Calculated properties

1. amorphous Ta2O5 surface with an OH density of 4.7 nm⁻², reaction O-H* + AlMe2Cl → O-AlMeCl* + CH4 (first ligand exchange), surface supercell of 1.27 nm²: HSE06-D3(BJ)//r2SCAN+rVV10 (remark: r2SCAN+rVV10 missed its lab check on barriers; one patch of a glass that a learned potential made; other bonds change too) activation barrier (from the adsorbed state) 0.74 eV
2. dimerized Si(100)-(2×1) with one NH2 at the same end of every dimer in the row and one H at the opposite end, etch step (*Si)2(*SiH)Si(NH2) + HF(g) + H2O(g) → (*Si)2(*SiH)SiF + H2O(g) + NH3(g) (HF replacing NH2, with H2O as the proton's relay), in-plane cell area of 1.18 nm²: rev-vdW-DF2//r2SCAN+rVV10 (remark: r2SCAN+rVV10 missed its lab check on barriers) activation barrier (from the adsorbed state) 0.48 eV, transition-state energy (relative to the separated reactants) -0.88 eV, reverse barrier (from the adsorbed products) 0.61 eV, overall barrier (largest rise from any state to a later one, desorption included) 0.71 eV
3. amorphous Si2N2O slab bearing NH2 (1.7 nm⁻²), OH (3.4 nm⁻²) and NH (3.4 nm⁻²), reaction GeH4 → GeH3* + H* (with the H going to the surface's N or O, opening one of the surface's Si-N bonds), supercell area of 1.18 nm²: ωB97M-V//r2SCAN+rVV10 (remark: r2SCAN+rVV10 missed its lab check on barriers; an unconfirmed saddle; its edge-sharing tetrahedra may be unusually reactive; one patch of a glass that a learned potential made; the slab has a lower form) activation barrier (from the adsorbed state) 1.90 eV, transition-state energy (relative to the separated reactants) 1.57 eV
4. amorphous SiO2 with 4.1 OH per nm², reaction O-H* + SiMe2Cl2 → O-SiMe2Cl* + HCl (SiMe2Cl2 = dichlorodimethylsilane), 1.45 nm² cell: optB88-vdW//r2SCAN+rVV10 (remark: r2SCAN+rVV10 missed its lab check on barriers; one patch of a glass that a learned potential made; the adsorbed and transition states count from slightly different forms of the surface; the reference surface relaxed to a lower form; the slab has a lower form) activation barrier (from the adsorbed state) 1.14 eV
5. Ge(100)(2×1) with two H atoms per dimer (one on each Ge), etch step (*Ge)2(*GeH)GeH + HF(g) → (*Ge)2(*GeH)GeF + H2(g) (HF replacing H), in-plane cell area of 1.28 nm²: HSE06-D3(BJ)//r2SCAN+rVV10 with a CCSD(T) cluster correction (remark: r2SCAN+rVV10 missed its lab check on barriers) activation barrier (from the adsorbed state) 1.80 eV, transition-state energy (relative to the separated reactants) 1.64 eV, reverse barrier (from the adsorbed products) 1.93 eV
6. Si0.5Ge0.5(100)(2×1) with two Cl per dimer (one on each atom), etch step (*Ge)2(*SiCl)GeCl + H(g) → (*Ge)(*SiCl)GeHCl + *Ge• (H• breaking the Ge-Ge back bond), at a site with one Ge that starts bonded to Cl at 2.16, Ge at 2.44, Ge at 2.45 and Si at 2.47 Å, whose 2.45 Å bond breaks, 1.22 nm² cell: r2SCAN+rVV10 (remark: this method missed its lab check on barriers; no saddle was found; one random arrangement of the alloy; semilocal DFT tends to lower or remove radicals' barriers) activation barrier (from the start of the path) 0.00 eV
7. H-capped In0.5Ga0.5P(001)-2×2, reaction InCH3(g) + H* → InH(CH3)* (insertion in a surface bond) at a surface P atom, every dimer bearing a single H, lateral cell area of 1.28 nm²: ωB97M-V//r2SCAN+rVV10 (remark: not checked against measurements; one random arrangement of the alloy) activation barrier (from the adsorbed state) 1.10 eV, transition-state energy (relative to the separated reactants) 0.38 eV, reverse barrier 1.55 eV
8. clean Mo(110), reaction N2H4 → NHNH2* + H* (dissociative adsorption), surface supercell of 1.12 nm²: rev-vdW-DF2//r2SCAN+rVV10 (remark: r2SCAN+rVV10 missed its lab check on barriers) activation barrier (from the adsorbed state) 0.58 eV, transition-state energy (relative to the separated reactants) -1.16 eV, reverse barrier 1.83 eV
9. amorphous Al2O3 surface with an OH density of 7.2 nm⁻², reaction C4H11Si* + H* → C4H10 + H2Si* at a full inhibitor layer of butylsilane (bound by SiH3(nBu) + H* → SiC4H11* + H2; 2.7 per nm²), supercell area of 1.11 nm²: HSE06-D3(BJ)//r2SCAN+rVV10 (remark: r2SCAN+rVV10 missed its lab check on layers' densities and losses; one patch of a glass that a learned potential made; the slab has a lower form) activation barrier 1.87 eV, reaction energy (to the adsorbed products) -0.55 eV, reaction energy (to the separated products) 0.15 eV, desorption energy of the gaseous product 0.70 eV
10. amorphous Si40O40N18C10H14 cell representing SiOCN with 11 at.% H, reaction Si-C + NH3 → Si-NH2 + H-C of one molecule with one Si-C bond, averaged over 3 representative bonds: rev-vdW-DF2 on r2SCAN+rVV10 geometries (remark: barely checked against measurements; the glass is a bond-switching model; probably about 0.2 eV too low, to judge by coupled cluster on molecules; at some sites it includes the molecule's move from another atom, where it may react more easily) activation barrier (from the molecule's lowest state beside the bond) 2.50 eV
11. W(110) with a (2×1) overlayer of 0.5 ML O in threefold hollow sites, reaction Hf(NMe2)4 → C8H23HfN4* + H* (by C-H scission, on the surface's metal atoms; Hf(NMe2)4 = tetrakis(dimethylamido)hafnium), supercell area of 1.13 nm²: RPBE//r2SCAN+rVV10 (remark: r2SCAN+rVV10 missed its lab check on barriers; the adsorbed molecule has a nearly broken bond) activation barrier (from the adsorbed state) 0.23 eV
12. bare Ru(0001), reaction tBuCOOH → C5H9O2* + H* (by C-H scission; tBuCOOH = pivalic acid), 1.01 nm² cell: optB88-vdW//r2SCAN+rVV10 (remark: r2SCAN+rVV10 missed its lab check on barriers) activation barrier (from the adsorbed state) 1.05 eV, transition-state energy (relative to the separated reactants) -0.07 eV
13. β-Si3N4(0001) with 6.0 NH2 and 6.0 NH per nm², etch step (*N)2SiF2 + NH3(g) → (*N)SiF2(NH2) + *NH (NH3 breaking the Si-N back bond; once the site has reacted with 1 HF; the site also has a dative bond to *NH2), 1.50 nm² cell: ωB97M-V//r2SCAN+rVV10 with a CCSD(T) cluster correction (remark: r2SCAN+rVV10 missed its lab check on barriers) activation barrier (from the adsorbed state) 1.56 eV, transition-state energy (relative to the separated reactants) 1.15 eV
14. chlorinated m-HfO2(-111), Cl areal density 9.2 × 10¹⁴ cm⁻², ligand transfer Cl* + Hacac → acac* + HCl, which hands acac to a top Hf atom (originally bonded to 4 O and 3 Cl), cell area 1.31 nm²: RPBE//r2SCAN+rVV10 (remark: r2SCAN+rVV10 missed its lab check on barriers; a higher saddle may lie on the way; a lower path may exist; includes the strain of a crowded layer) activation barrier (from the adsorbed state) 1.61 eV, transition-state energy (relative to the separated reactants) 1.90 eV, overall barrier (largest rise from any state to a later one, desorption included) 1.90 eV
15. bare Cu(111), reaction SiMe(NMe2)3 → C7H20N3Si* + H* (by C-H scission; SiMe(NMe2)3 = tris(dimethylamino)(methyl)silane), 0.88 nm² cell: r2SCAN+rVV10 (remark: this method missed its lab check on barriers) activation barrier (from the adsorbed state) 0.91 eV, transition-state energy (relative to the separated reactants) -0.10 eV
16. clean (11-20)-oriented AlN surface, reaction Si (adatom) + Al (top layer) → Si (top layer) + Al (adatom) (an adatom's exchange into the top layer), surface supercell of 1.07 nm²: rev-vdW-DF2//r2SCAN+rVV10 (remark: not checked against measurements; its electronic state is in doubt) activation barrier 1.63 eV, reverse barrier 2.01 eV
17. adsorbate-free m-ZrO2(-111), etch step *Zr + *OH + HBr(g) → *Zr-Br + H2O(g) (HBr turning OH into H2O; once the site has reacted with 1 HBr), cell area 1.33 nm²: rev-vdW-DF2//r2SCAN+rVV10 (remark: not checked against measurements) activation barrier (from the adsorbed state) 0.06 eV, transition-state energy (relative to the separated reactants) -0.30 eV, reverse barrier (from the adsorbed products) 0.39 eV, overall barrier (largest rise from any state to a later one, desorption included) 0.42 eV
18. otherwise H-passivated 4H-SiC(0001) surface with bilayer-high steps, reaction SiH2(g) → SiH2* (addition to dangling bonds; the Si atom bridges the two sites) at two neighbouring atoms of a step's edge (bare C and bare C), surface supercell of 2.62 nm²: rev-vdW-DF2//r2SCAN+rVV10 (remark: r2SCAN+rVV10 missed its lab check on barriers; a lower path may exist; a spin crossing wasn't calculated) activation barrier (from the adsorbed state) 0.02 eV, reverse barrier 0.42 eV
19. bare TiN(100), reaction [C5H7O2]* + Mo(PhEt)2 → [C5H7O2]Mo(PhEt)* + PhEt (Mo(PhEt)2 = bis(ethylbenzene)molybdenum) at a full inhibitor layer of acetylacetone (enol) (bound by Hacac → C5H7O2* + ½ H2; 3.4 per nm²), less one molecule per cell,, 1.78 nm² cell: rev-vdW-DF2//r2SCAN+rVV10 (remark: not checked against measurements; from a constrained structure, not a true saddle; its electronic state is in doubt) activation barrier (from the adsorbed state) 3.17 eV
20. amorphous MgSiO3, reaction Mg-O + H2O → Mg-OH + H-O of one molecule with one Mg-O bond, at the bond with the lowest transition state found: r2SCAN on r2SCAN+rVV10 geometries (remark: barely checked against measurements; a learned potential made the glass; probably about 0.2 eV too low, to judge by coupled cluster on molecules; the search is unsure in glasses with a metal; the molecule may have easier ways to react; the attacked bond doesn't fully break; includes the molecule's move from another atom, where it may react more easily) activation barrier (from the molecule's lowest state beside the bond) 0.60 eV
21. amorphous InGaZnO4 surface with an OH density of 6.9 nm⁻², reaction O-H* + Ru(EtCp)2 → O-Ru(EtCp)* + EtCpH (Ru(EtCp)2 = bis(ethylcyclopentadienyl)ruthenium), supercell area of 1.16 nm²: rev-vdW-DF2//r2SCAN+rVV10 (remark: r2SCAN+rVV10 missed its lab check on barriers; crowded by its periodic images; one patch of a glass that a learned potential made; the slab has a lower form) activation barrier (from the adsorbed state) 1.79 eV